First-principles data

Experiment gives undoped Ca2SnO4 (Pbam) a band gap of 5.05 eV. A hafnium dopant on a tin site in calcium orthostannate (Ca2SnO4) (Pbam) (1/4 substitution) was studied in HLE17, where its calculated widest gap in the density of states around EF equals 3.814 eV and its calculated HOMO-LUMO energy gap ΔEHL equals 3.814 eV.
Sc4PtNi3 (R-3m) was studied in DFT (r2SCAN), where its calculated electronic band gap equals 0.00 eV.
Within hybrid DFT (HSE06), Cu4Zn2Si2TeSe7 (P1) (two solute atoms far from each other) is found to have a calculated widest gap in the density of states around EF of 1.677 eV, a calculated HOMO-LUMO energy gap ΔEHL of 1.677 eV and a pair interaction energy E_int (negative values indicate attraction) of -0.036 eV.
Mn2FeCoC4 (C2) was studied in DFT-PBEsol, where its net magnetization equals 0.12 μB/atom.
Within G0W0+BSE, a sheet of InSiS3 is found to have an Eb (lowest direct exciton) of 1.015 eV and an E_opt (first bright exciton) of 3.213 eV.
Within DFT (r2SCAN), the Mg4ScSe5 (1 0 0) surface (I4/mmm) (film thickness 7.7 Å) is found to have a specific surface energy of 0.81 J/m^2.
A neutral vacancy on the nickel sublattice (site 1 of 3) in NbNi7 (P-6m2) (supercell of 24 atoms) was studied in hybrid DFT (HSE06) (remark: doubtful: the average over energy may be far from the value at the Fermi level itself, and can even change the other way), where its density of states within about 0.4 eV of the Fermi energy equals 0.781 states/eV per atom.
Within hybrid DFT (HSE06), neutral antisite vanadium on the germanium sublattice (next to 5 Ge, 3 Mo and 2 V) in V2MoGe6 (C222) (36-atom supercell, referenced to the pure elements) (remark: doubtful: it includes the strain energy of another functional's geometry) is found to have a formation energy E_f of 0.42 eV.
Within r2SCAN+D3(BJ), MgCd2ZnSe4 (P3m1) is found to have a calculated widest gap in the density of states around EF of 1.469 eV and a calculated HOMO-LUMO energy gap ΔEHL of 1.469 eV.
A sheet of HfS2Br2 (C2/m) (number of layers: 1) was studied in HSE12, where its valence band maximum below the vacuum level equals 6.95 eV.
Cu2Bi2O2SSe (P4mm) was studied in DFT (LDA) (remark: doubtful: the gap is so narrow that the bands may be inverted), where its harmonic average of the effective mass of holes over crystal directions equals 0.491 m_0.
SiGe2 (C222_1) was studied in Tersoff (force field), where its volume per atom equals 20.5 A^3/atom.
A copper dopant on a palladium site in MgScPd4Ga2 (P4/mmm) (1/16 substitution) was studied in DFT (r2SCAN), where its density of states within about 0.4 eV of the Fermi energy equals 0.420 states/eV per atom.
the Cs2NiPo2 (0 1 0) surface (Immm) (film thickness 8.4 Å) was studied in vdW-DF-C09, where its valence band maximum below the vacuum level equals 2.73 eV.
Within DFT (r2SCAN), K substituting for Rb in Rb2Ag2ZrSe2Te2 (C2) (1 in 8) is found to have a calculated widest gap in the density of states around EF of 2.017 eV and a calculated HOMO-LUMO energy gap ΔEHL of 2.017 eV.
ZrPbO4 (I4_1/a) was studied in r2SCAN+rVV10, where its me* equals 0.41 m_0.
the Mo2Al (10-11) surface (P-3m1) (film thickness 6.6 Å) was studied in hybrid DFT (HSE06) (remark: doubtful: it includes the strain energy of another functional's geometry), where its specific surface energy equals 2.64 J/m^2.
the VIr3 (10-10) surface (P6_3/mmc) (film thickness 9.4 Å) was studied in DFT (r2SCAN), where its specific surface energy equals 3.05 J/m^2.
the KLi2Sb (1 0 0) surface (Pmmn) (film thickness 14.2 Å) was studied in hybrid DFT (HSE06), where its calculated smallest valence-to-conduction band gap at the same k-point equals 1.728 eV.
Within DFT (r2SCAN), In3AlSb3As (Amm2) is found to have a volume per atom of 32.0 A^3/atom.
Within hybrid DFT (HSE06), a neutral S vacancy (site 2 of 2) in SnSTe (C2) (24-atom cell, from the pure elements) (remark: doubtful: it includes the strain energy of another functional's geometry) is found to have a formation energy E_f of 0.90 eV.
Within DFT (r2SCAN), a germanium dopant on an aluminum site in Sr2FeAlO6 (P4/mmm) (1/4 substitution) is found to have a largest local spin magnetic moment μ_spin of 2.901 μ_B.
Within r2SCAN+D3(BJ), a sheet of Hf3S2SeTe3 (P31m) (number of layers: 1) is found to have a mean NN distance of 2.668 Å, a thickness between the outermost atoms of 3.320 Å and a unit-cell parameter a of 6.632 Å.
A palladium dopant on a ruthenium site in Nb4VRu (P4/mmm) (1/4 substitution) was studied in PET-MAD-S 1.6 (machine-learned potential), where its substitution energy E_sub equals 0.46 eV.